Calculated properties

We ran HSE06 on a-In-Ga-Zn-O (In:Ga:Zn = 3:1:1) containing an H_i defect (N = 168 atoms, sample 2, EF − E_CBM = 0, with respect to ½H2) (remark: a learned potential made the glass; the activation energy is too high, to judge by measurements; the highest saddle's energy is only estimated) and found that its E_f + Em (lowest formation energy, long-range migration barrier), q = +1 is 0.11 eV. We ran r²SCAN on AuCu3-type lanthanum tristannide (remark: not checked against measurements; the lattice has imaginary phonons at 295 K in one or more functionals) and found that its AFS (sum of spin-up and spin-down) is 32.0 Å⁻², its mean Fermi velocity vF is 10.1 ×10⁵ m/s and its density of states at the Fermi level is 0.625 states/(eV atom). We ran PW6B95-D3(BJ)//ωB97X-D3(BJ) on the gas-phase reaction WCl5 + SiH3OSiOSiH3 → W(SiCl(OSiH3)2)Cl4 (second reactant: a molecular model of a twofold Si, which is a silylene; surface modeled: silica) (remark: not checked against measurements; the new group bends back onto the metal, which a surface may not allow; strong spin-orbit coupling is left out; the bond is only partly broken in the product) and found that its enthalpy change from reactants to products at 298 K is -188.7 kJ/mol. We ran TASK on r2SCAN+rVV10 geometries on a (0001) slab of AlN in the wurtzite structure between the SrO faces of shorted SrNbO3(001) electrodes (8 cation monolayers, cubic SrNbO3 perovskite epitaxially strained to the film, atomically sharp interfaces, single domain) (remark: the same calculation in r2SCAN+rVV10 missed its lab check; the electrode is strained by up to 5.7%; an electrode reconstructed; sensitive to spin; includes any change in the interface's bonding) and found that its ferroelectric modulation of the electron barrier height (polarisation away from minus towards the electrode) is 3.47 eV. We ran r²SCAN on a C–As defect pair (C_Si–As_Si) in 4H-silicon carbide in P63mc, hexagonal (4H polytype, charge +1, C1 symmetry, local vibrational mode: the 6th highest of 6 found about its light atoms, mainly a stretch of C-C, in a phonon gap) (remark: its lab check passed, but had no case like this; the defect has a further local mode, which wasn't calculated) and found that its change in harmonic wavenumber when the defect's carbon-12 atom is replaced by carbon-13 is -4.2 cm⁻¹ and its Δω_harm (¹²C→¹³C, one C at 1.68 Å from defect C) is -12.2 cm⁻¹. We ran ωB97X-D3(BJ) on gaseous AlCl(OMe)⁻ (singlet, anion of: chloro(methoxo)aluminium) and found that its Hirshfeld charge q(Al) is -0.12 e, its Hirshfeld charge q(Cl) is -0.44 e and its Hirshfeld fragment charge of CH3O is -0.44 e. When an O atom (bonded to 2 Ga and 1 Zn at 1.85 to 2.11 Å) in InGaZnO4 in the amorphous state (melt-quench model no. 3, without defects) is calculated with LAK on r2SCAN geometries (remark: such values missed their lab check; a learned potential made the glass), the ¹⁷O NMR quadrupolar coupling parameter C_Q is 4.68 MHz. When a Zn atom (bonded to 4 O; 3.80 Å from the defect) at an O vacancy (charge 0; the missing O was bonded to 1 Ga and 2 Zn; nearest metals Zn at 1.3 Å, Ga at 1.8 Å, Zn at 2.8 Å, Ga at 3.0 Å and Zn at 3.1 Å) in amorphous gallium-zinc oxide (2:1 Ga:Zn) is calculated with r²SCAN (remark: not checked against measurements; a learned potential made the glass; includes a lasting rearrangement of the glass; with the core hole its sign may differ), the ΔEB(Zn 1s, initial state) with respect to the pristine-film Zn average is -0.14 eV and the initial-state ΔBE(Zn 1s) vs. the same atom without the defect is 0.11 eV. We ran r2SCAN+rVV10 on regular Zr-O bond near the a-ZrO2/a-SiO2 interface (2.1 Å into the amorphous ZrO2 from interface 1, total charge 0, reaction: Zr-O + H2O → Zr-OH + H-O) (remark: one path at one site in one model; the bonds that change differ from those named; an end point may not be fully relaxed; may include a change elsewhere in the stack; more than one step, with one saddle converged; not checked against measurements) and found that its apparent activation energy relative to the separated neutral site and gas-phase H2O is 0.93 eV. We ran r²SCAN on ZnO (P63mc) with S on 6.25% of the O sites (2.6×10²¹ cm⁻³) (periodic array of neutral dopants, at the undoped r2SCAN lattice, no spin-orbit coupling) (remark: not checked against measurements) and found that its root-mean-square matrix element for electron scattering by dopants, multiplied by the cell volume, at wavevector transfer 0.60 Å⁻¹ and 1.05 eV from the band edge is 38 eV Å³. When CH2N(ads) on Pt(111) is calculated with optB88-vdW//rev-vdW-DF2 (remark: the same calculation in rev-vdW-DF2 missed its lab check), the formation energy referenced to gas-phase CH4, NH3 and H2 is 1.50 eV. We ran HSE06 ΔSCF on r2SCAN geometries on the O atom (of those within 4 Å) whose 1s level changes most at an O vacancy holding one H (charge -1; with two electrons trapped on metals) in amorphous indium gallium zinc oxide with an atomic ratio of In:Ga:Zn = 5:1:6 (remark: not checked against measurements; a learned potential made the glass; most sites may ionize in a larger cell; some sites aren't minima in HSE06; some sites include a lasting rearrangement of the glass; most sites are probably less stable than at charge +1) and found that its dispersion (1 s.d.) of oxygen 1s core-level shifts among 12 sites is 0.51 eV.